crystal  space group  system  functional  remark  result
Mo4SrBa3O16  P1  hole transport  HSE06 with spin–orbit coupling  The holes are so heavy that they may hop rather than move in bands, which the calculation assumes  Seebeck coefficient at 600 K (doping 1e+18 per cm³) 810 μV/K; Seebeck coefficient at 600 K (doping 1e+19 per cm³) 612 μV/K; Seebeck coefficient at 600 K (doping 1e+20 per cm³) 414 μV/K; Seebeck coefficient at 600 K (doping 1e+21 per cm³) 216 μV/K
TiHf2Ba3O9  P-3m1  hole transport  r²SCAN with spin–orbit coupling  -  Seebeck coefficient at 600 K (doping 1e+18 per cm³) 815 μV/K; Seebeck coefficient at 600 K (doping 1e+19 per cm³) 617 μV/K; Seebeck coefficient at 600 K (doping 1e+20 per cm³) 419 μV/K; Seebeck coefficient at 600 K (doping 1e+21 per cm³) 222 μV/K
Dion–Jacobson Ta2NdCsO7  P4/mmm  hole transport  DFT-HSE06  -  Seebeck coefficient at 600 K (doping 1e+18 per cm³) 753 μV/K; Seebeck coefficient at 600 K (doping 1e+19 per cm³) 555 μV/K; Seebeck coefficient at 600 K (doping 1e+20 per cm³) 357 μV/K; Seebeck coefficient at 600 K (doping 1e+21 per cm³) 168 μV/K
HgCu2SiS4  I-42m  hole transport  HSE06 with spin–orbit coupling  -  Seebeck coefficient at 600 K (doping 1e+18 per cm³) 725 μV/K; Seebeck coefficient at 600 K (doping 1e+19 per cm³) 527 μV/K; Seebeck coefficient at 600 K (doping 1e+20 per cm³) 332 μV/K; Seebeck coefficient at 600 K (doping 1e+21 per cm³) 159 μV/K
Ag3PSe4  I-42m  electrons  HSE06 with spin–orbit coupling  -  Seebeck coefficient at 600 K (doping 1e+18 per cm³) -342 μV/K; Seebeck coefficient at 600 K (doping 1e+19 per cm³) -163 μV/K; Seebeck coefficient at 600 K (doping 1e+20 per cm³) -61 μV/K
YNH15B3  Cmc2_1  electron transport  HSE06 with spin–orbit coupling  -  Seebeck coefficient at 600 K (doping 1e+18 per cm³) -633 μV/K; Seebeck coefficient at 600 K (doping 1e+19 per cm³) -435 μV/K; Seebeck coefficient at 600 K (doping 1e+20 per cm³) -239 μV/K; Seebeck coefficient at 600 K (doping 1e+21 per cm³) -62 μV/K
Na2SeO4  Fddd  electron transport  HSE06 with spin–orbit coupling  -  Seebeck coefficient at 600 K (doping 1e+18 per cm³) -497 μV/K; Seebeck coefficient at 600 K (doping 1e+19 per cm³) -302 μV/K; Seebeck coefficient at 600 K (doping 1e+20 per cm³) -126 μV/K
ordered Mg0.125Cd0.875Te  F-43m  hole transport  HSE06 with spin–orbit coupling  -  Seebeck coefficient at 600 K (doping 1e+18 per cm³) 567 μV/K; Seebeck coefficient at 600 K (doping 1e+19 per cm³) 370 μV/K; Seebeck coefficient at 600 K (doping 1e+20 per cm³) 185 μV/K; Seebeck coefficient at 600 K (doping 1e+21 per cm³) 57 μV/K
gamma-TeO2  P2_12_12_1  electron transport  r²SCAN with spin–orbit coupling  -  Seebeck coefficient at 600 K (doping 1e+18 per cm³) -627 μV/K; Seebeck coefficient at 600 K (doping 1e+19 per cm³) -429 μV/K; Seebeck coefficient at 600 K (doping 1e+20 per cm³) -240 μV/K; Seebeck coefficient at 600 K (doping 1e+21 per cm³) -91 μV/K
rock-salt AgBr  Fm-3m  hole transport  r²SCAN with spin–orbit coupling  The undoped crystal's own electrons and holes change the coefficient by 10 μV/K or more up to 10¹⁸ per cm³ at 900 K, and the second set's often at heavier doping and lower temperature too. Those values hang on the gap, and on giving electrons and holes the same relaxation time. r2SCAN usually makes a gap too narrow. HSE06 gives these bands a gap of 1.92 eV  Seebeck coefficient at 600 K (doping 1e+18 per cm³) 779 μV/K; Seebeck coefficient at 600 K (doping 1e+19 per cm³) 581 μV/K; Seebeck coefficient at 600 K (doping 1e+20 per cm³) 386 μV/K; Seebeck coefficient at 600 K (doping 1e+21 per cm³) 204 μV/K
β-BaZn2As2  I4/mmm  holes  r²SCAN with spin–orbit coupling  The undoped crystal's own electrons and holes change the coefficient by 10 μV/K or more up to 10¹⁹ per cm³ at 300 K, up to 10²⁰ at 600 K and up to 10²⁰ at 900 K, and the second set's often at heavier doping and lower temperature too. Those values, of which some even have their sign reversed, hang on the overlap, and on giving electrons and holes the same relaxation time. r2SCAN can close a real gap. HSE06 gives these bands a gap of 0.27 eV  Seebeck coefficient at 600 K (doping 1e+18 per cm³) -26 μV/K; Seebeck coefficient at 600 K (doping 1e+19 per cm³) 15 μV/K; Seebeck coefficient at 600 K (doping 1e+20 per cm³) 115 μV/K; Seebeck coefficient at 600 K (doping 1e+21 per cm³) 92 μV/K
GaCu2BSe4  I-4  electron transport  r²SCAN with spin–orbit coupling  -  Seebeck coefficient at 600 K (doping 1e+18 per cm³) -355 μV/K; Seebeck coefficient at 600 K (doping 1e+19 per cm³) -185 μV/K; Seebeck coefficient at 600 K (doping 1e+20 per cm³) -112 μV/K
ScCuSeS  C2/m  hole transport  r²SCAN with spin–orbit coupling  The undoped crystal's own electrons and holes change the coefficient by 10 μV/K or more up to 10¹⁸ per cm³ at 900 K, and the second set's often at heavier doping and lower temperature too. Those values hang on the gap, and on giving electrons and holes the same relaxation time. r2SCAN usually makes a gap too narrow. HSE06 gives these bands a gap of 1.63 eV  Seebeck coefficient at 600 K (doping 1e+18 per cm³) 542 μV/K; Seebeck coefficient at 600 K (doping 1e+19 per cm³) 349 μV/K; Seebeck coefficient at 600 K (doping 1e+20 per cm³) 192 μV/K; Seebeck coefficient at 600 K (doping 1e+21 per cm³) 107 μV/K
MgLi2Si  P-43m  electron transport  r²SCAN with spin–orbit coupling  The undoped crystal's own electrons and holes change the coefficient by 10 μV/K or more up to 10¹⁹ per cm³ at 600 K and up to 10²⁰ at 900 K, and the second set's often at heavier doping and lower temperature too. Those values, of which some even have their sign reversed, hang on the gap, and on giving electrons and holes the same relaxation time. r2SCAN usually makes a gap too narrow. HSE06 gives these bands a gap of 0.49 eV  Seebeck coefficient at 600 K (doping 1e+18 per cm³) 81 μV/K; Seebeck coefficient at 600 K (doping 1e+19 per cm³) -209 μV/K; Seebeck coefficient at 600 K (doping 1e+20 per cm³) -204 μV/K; Seebeck coefficient at 600 K (doping 1e+21 per cm³) -63 μV/K
GaLaOS2  Pbcm  hole transport  r²SCAN with spin–orbit coupling  -  Seebeck coefficient at 600 K (doping 1e+18 per cm³) 682 μV/K; Seebeck coefficient at 600 K (doping 1e+19 per cm³) 484 μV/K; Seebeck coefficient at 600 K (doping 1e+20 per cm³) 286 μV/K; Seebeck coefficient at 600 K (doping 1e+21 per cm³) 95 μV/K
Ba2SmNbO6  Fm-3m  electrons  r²SCAN with spin–orbit coupling  -  Seebeck coefficient at 600 K (doping 1e+18 per cm³) -732 μV/K; Seebeck coefficient at 600 K (doping 1e+19 per cm³) -534 μV/K; Seebeck coefficient at 600 K (doping 1e+20 per cm³) -335 μV/K; Seebeck coefficient at 600 K (doping 1e+21 per cm³) -141 μV/K
wurtzite ZnO  P63mc  electrons  r²SCAN with spin–orbit coupling  -  Seebeck coefficient at 600 K (doping 1e+18 per cm³) -378 μV/K; Seebeck coefficient at 600 K (doping 1e+19 per cm³) -191 μV/K; Seebeck coefficient at 600 K (doping 1e+20 per cm³) -63 μV/K
SrVAsO6  P-31c  electrons  HSE06 with spin–orbit coupling  -  Seebeck coefficient at 600 K (doping 1e+18 per cm³) -670 μV/K; Seebeck coefficient at 600 K (doping 1e+19 per cm³) -472 μV/K; Seebeck coefficient at 600 K (doping 1e+20 per cm³) -274 μV/K; Seebeck coefficient at 600 K (doping 1e+21 per cm³) -86 μV/K
BiCuCa  P6_3/mmc  hole transport  r²SCAN with spin–orbit coupling  The undoped crystal's own electrons and holes change the coefficient by 10 μV/K or more up to 10²⁰ per cm³ at 300 K, up to 10²⁰ at 600 K and up to 10²⁰ at 900 K, and the second set's often at heavier doping and lower temperature too. Those values, of which some even have their sign reversed, hang on the overlap, and on giving electrons and holes the same relaxation time. r2SCAN can close a real gap  Seebeck coefficient at 600 K (doping 1e+18 per cm³) -51 μV/K; Seebeck coefficient at 600 K (doping 1e+19 per cm³) -48 μV/K; Seebeck coefficient at 600 K (doping 1e+20 per cm³) -14 μV/K
BiInNi2Zr2  I-42d  electron transport  HSE06 with spin–orbit coupling  -  Seebeck coefficient at 600 K (doping 1e+18 per cm³) -332 μV/K; Seebeck coefficient at 600 K (doping 1e+19 per cm³) -407 μV/K; Seebeck coefficient at 600 K (doping 1e+20 per cm³) -225 μV/K; Seebeck coefficient at 600 K (doping 1e+21 per cm³) -72 μV/K
MgSrSi  Pnma  hole transport  r²SCAN with spin–orbit coupling  The undoped crystal's own electrons and holes change the coefficient by 10 μV/K or more up to 10¹⁸ per cm³ at 300 K, up to 10¹⁹ at 600 K and up to 10²⁰ at 900 K, and the second set's often at heavier doping and lower temperature too. Those values, of which some even have their sign reversed, hang on the gap, and on giving electrons and holes the same relaxation time. r2SCAN usually makes a gap too narrow. HSE06 gives these bands a gap of 0.35 eV  Seebeck coefficient at 600 K (doping 1e+18 per cm³) -39 μV/K; Seebeck coefficient at 600 K (doping 1e+19 per cm³) 212 μV/K; Seebeck coefficient at 600 K (doping 1e+20 per cm³) 197 μV/K; Seebeck coefficient at 600 K (doping 1e+21 per cm³) 70 μV/K
AgCuAl2O4  P-6m2  holes  HSE06 with spin–orbit coupling  -  Seebeck coefficient at 600 K (doping 1e+18 per cm³) 824 μV/K; Seebeck coefficient at 600 K (doping 1e+19 per cm³) 626 μV/K; Seebeck coefficient at 600 K (doping 1e+20 per cm³) 427 μV/K; Seebeck coefficient at 600 K (doping 1e+21 per cm³) 226 μV/K
Al2La6SiS14  P3  hole transport  r²SCAN with spin–orbit coupling  -  Seebeck coefficient at 600 K (doping 1e+18 per cm³) 620 μV/K; Seebeck coefficient at 600 K (doping 1e+19 per cm³) 423 μV/K; Seebeck coefficient at 600 K (doping 1e+20 per cm³) 234 μV/K; Seebeck coefficient at 600 K (doping 1e+21 per cm³) 84 μV/K
TeSe3O  P1  electron transport  HSE06 with spin–orbit coupling  -  Seebeck coefficient at 600 K (doping 1e+18 per cm³) -685 μV/K; Seebeck coefficient at 600 K (doping 1e+19 per cm³) -487 μV/K; Seebeck coefficient at 600 K (doping 1e+20 per cm³) -292 μV/K; Seebeck coefficient at 600 K (doping 1e+21 per cm³) -113 μV/K